1. CSi5Sn2 (Pm), neutral silicon antisite on the carbon site, 32-atom supercell, referenced to the pure elements: HSE06 (remark: doubtful: it includes the strain energy of another functional's geometry) formation energy -3.18 eV
2. rubidium sodium iodide (RbNa4I5) (C2/m), neutral iodine antisite on the sodium site (site 1 of 2), 30-atom supercell, referenced to the pure elements: PBEsol formation energy 2.72 eV
3. lanthanum iridium telluride (La7Ir2Te2) (Imm2), neutral lanthanum vacancy (site 1 of 4), 33-atom supercell, referenced to the pure elements: PET-MAD-S 1.6 (machine-learned potential) formation energy 1.35 eV
4. Au2CuSn3 (P312), neutral Cu-on-Au antisite (next to 2 Cu and 6 Sn), 36-atom cell, from the pure elements: r2SCAN formation energy 0.28 eV
5. AsCu3S4 (P-43m), neutral zinc interstitial defect, 32-atom supercell, referenced to the pure elements: AM05 (remark: doubtful: it includes the strain energy of another functional's geometry) formation energy 0.37 eV
6. PdFeCl4 (I-4), neutral Fe-on-Pd antisite, 24-atom cell, from the pure elements: HSE06 (remark: doubtful: it includes the strain energy of another functional's geometry) formation energy -1.74 eV
7. Al3Ga3P5Sb (P3m1), neutral aluminum antisite on the gallium site (site 2 of 3), 36-atom supercell, referenced to the pure elements: r2SCAN+SOC (remark: doubtful: it includes the strain energy of another functional's geometry) formation energy -0.11 eV
8. intermetallic MoCo5 (R-3c), neutral molybdenum vacancy, molybdenum-rich, 36 atoms/cell: PBEsol formation energy 2.23 eV